Within ωB97X-D3(BJ), gaseous SiMe(OSiH3)⁻ (doublet, anion of: methyl(siloxo)silicon) is found to have a zero-point energy of 1.765 eV.

Within ωB97X-D3(BJ), gaseous MoMeF2 (name: difluoro(methyl)molybdenum) is found to have a zero-point energy of 1.051 eV, a lowest harmonic wavenumber of 91 cm-1 and a highest harmonic wavenumber of 3129 cm-1.

gaseous SnOCl2⁻ (doublet, anion of: dichlorooxotin) was studied in ωB97X-D3(BJ), where its zero-point energy equals 0.097 eV.

gaseous NiS (name: nickel monosulfide) was studied in ωB97X-D3(BJ), where its zero-point energy equals 0.024 eV and its harmonic wavenumber equals 387 cm-1.

gaseous SnH2Et⁺ (singlet, cation of: ethyldihydridotin) was studied in ωB97X-D3(BJ), where its zero-point energy equals 2.131 eV.

gaseous SiBrI2⁻ (singlet, anion of: bromodiiodosilyl radical) was studied in ωB97X-D3(BJ), where its zero-point energy equals 0.076 eV.

gaseous MgS⁺ (doublet, cation of: magnesium monosulfide) was studied in ωB97X-D3(BJ), where its zero-point energy equals 0.031 eV and its harmonic wavenumber equals 507 cm-1.

gaseous ZnCp2 (name: bis(cyclopentadienyl)zinc) was studied in ωB97X-D3(BJ), where its zero-point energy equals 4.548 eV.

gaseous Zn(SMe)⁻ (singlet, anion of: (methanethiolato)zinc) was studied in ωB97X-D3(BJ), where its zero-point energy equals 1.030 eV, its lowest harmonic wavenumber equals 97 cm-1 and its highest harmonic wavenumber equals 3094 cm-1.

gaseous SnMe(SiH3)⁺ (doublet, rearranged, cation of: methyl(silyl)tin) was studied in ωB97X-D3(BJ), where its zero-point energy equals 1.672 eV.

gaseous InH3⁻ (doublet, anion of: indium trihydride) was studied in ωB97X-D3(BJ), where its zero-point energy equals 0.404 eV.

Within ωB97X-D3(BJ), gaseous OsBr2⁺ (sextet, cation of: osmium dibromide) is found to have a zero-point energy of 0.042 eV.

gaseous TaCl2Br3 (name: tribromodichlorotantalum) was studied in ωB97X-D3(BJ), where its zero-point energy equals 0.146 eV, its lowest harmonic wavenumber equals 41 cm-1 and its highest harmonic wavenumber equals 417 cm-1.

Within ωB97X-D3(BJ), gaseous RuO2⁻ (doublet, anion of: ruthenium dioxide) is found to have a zero-point energy of 0.128 eV.

Within ωB97X-D3(BJ), gaseous MoO2HCl⁺ (doublet, rearranged, cation of: chlorohydridodioxomolybdenum) is found to have a zero-point energy of 0.484 eV, a lowest harmonic wavenumber of 128 cm-1 and a highest harmonic wavenumber of 3791 cm-1.

Within ωB97X-D3(BJ), gaseous HONO⁻ (doublet, anion of: nitrous acid) is found to have a zero-point energy of 0.476 eV.

gaseous AsMe3 (name: trimethylarsine) was studied in ωB97X-D3(BJ), where its zero-point energy equals 3.038 eV.

gaseous ZrCpBr2⁺ (singlet, cation of: dibromo(cyclopentadienyl)zirconium) was studied in ωB97X-D3(BJ), where its zero-point energy equals 2.376 eV.

gaseous SiCpH (name: (cyclopentadienyl)hydridosilicon) was studied in ωB97X-D3(BJ), where its zero-point energy equals 2.487 eV.

Within ωB97X-D3(BJ), gaseous FeOBr⁻ (quintet, anion of: bromooxoiron) is found to have a zero-point energy of 0.084 eV.

Within ωB97X-D3(BJ), gaseous Sn(iPr)(NMe2)2 (name: bis(dimethylamido)(isopropyl)tin) is found to have a zero-point energy of 7.007 eV.

gaseous ZrCl2(NMe2)2⁻ (doublet, anion of: dichlorobis(dimethylamido)zirconium) was studied in ωB97X-D3(BJ), where its zero-point energy equals 4.458 eV.

Within ωB97X-D3(BJ), gaseous CH2CHO (name: vinoxy radical) is found to have a zero-point energy of 1.165 eV, a lowest harmonic wavenumber of 447 cm-1 and a highest harmonic wavenumber of 3287 cm-1.

Within ωB97X-D3(BJ), gaseous SiH(NSi2H6) (name: (disilylamido)hydridosilicon) is found to have a zero-point energy of 1.787 eV.

gaseous SiMe2(NHtBu) (name: (tert-butylamido)dimethylsilicon) was studied in ωB97X-D3(BJ), where its zero-point energy equals 5.814 eV.

Within ωB97X-D3(BJ), gaseous AsH(NMe2)⁻ (singlet, anion of: (dimethylamido)hydridoarsenic) is found to have a zero-point energy of 2.400 eV.

Within ωB97X-D3(BJ), gaseous SiFClI2⁺ (doublet, cation of: chlorofluorodiiodosilane) is found to have a zero-point energy of 0.194 eV, a lowest harmonic wavenumber of 99 cm-1 and a highest harmonic wavenumber of 994 cm-1.

gaseous Hf(SH)4⁺ (doublet, cation of: tetrakis(sulfanyl)hafnium) was studied in ωB97X-D3(BJ), where its zero-point energy equals 0.972 eV.

gaseous MoO(OH)2⁻ (doublet, anion of: dihydroxooxomolybdenum) was studied in ωB97X-D3(BJ), where its zero-point energy equals 0.755 eV, its lowest harmonic wavenumber equals 162 cm-1 and its highest harmonic wavenumber equals 3830 cm-1.

gaseous Mo(EtCp)⁻ (septet, anion of: (ethylcyclopentadienyl)molybdenum) was studied in ωB97X-D3(BJ), where its zero-point energy equals 3.769 eV.

gaseous GaI⁻ (doublet, anion of: gallium monoiodide) was studied in ωB97X-D3(BJ), where its zero-point energy equals 0.010 eV and its harmonic wavenumber equals 163 cm-1.

gaseous GaMe2(NHMe)⁻ (doublet, anion of: dimethyl(methylamido)gallium) was studied in ωB97X-D3(BJ) (remark: the ion is at best metastable), where its zero-point energy equals 3.356 eV.